formula, space group, system, functional, remark, result
4H-SiC, -, "N-N pair (N_{C}–N_{C}), in its lowest form at each charge", HSE06, the pair may not be bound; not checked against measurements, "minimum eigenvalue of the elastic dipole tensor P(q = +2), electron chemical potential at the VBM (positive for a defect that expands the host) -14.2 eV; median eigenvalue of P_ij for q = +2 and E_F = E_v (positive = lattice expansion) -4.7 eV; maximum eigenvalue of the elastic dipole tensor P_ij for q = +2 and E_F = E_VBM (positive = expansive) -3.9 eV"
α-quartz SiO2, P3221, "B on Si's site next to P on Si's site, net spin 1 μB at charge -1 and 0 μB at charge -2, in a metastable form at charge -1", HISS, one charge is never the lowest (negative U); the pair isn't bound at some charges; this method missed its lab check, (2−/−) CTL above the VBM 6.66 eV; (2−/−) CTL below the CBM 2.32 eV
"Sb/NiAl(110) (single adatom, bare surface)", -, -, transition-state theory on rev-vdW-DF2 with r²SCAN+rVV10's prefactor, the same calculation in r2SCAN+rVV10 missed its lab check on barriers, jump rate per path along the easiest diffusion direction at 25 °C 17000 s⁻¹; jump rate per path along the easiest diffusion direction at 100 °C 740000 s⁻¹; jump rate per path along the easiest diffusion direction at 250 °C 5.6e+07 s⁻¹; jump rate per path along the easiest diffusion direction at 400 °C 6.2e+08 s⁻¹
HfO2, Pca21, "Ti on Hf's site next to Y on Hf's site, charge 0, spin 1/2, about C1 symmetry, nucleus: Y with 7 O at 2.14 to 2.55 Å, part of the defect, 4.67 Å from the atom with the most spin", HSE06, "a lower, rearranged state exists; the electron may be partly the host's own", Voronoi spin population of the atom 0.003 electrons; l = 1 component of the spin population in the atom's PAW sphere 0.004 electrons; d-orbital spin population in the atom's PAW sphere 0.001 electrons; f-projected spin magnetization within the atom's PAW sphere 0.001 electrons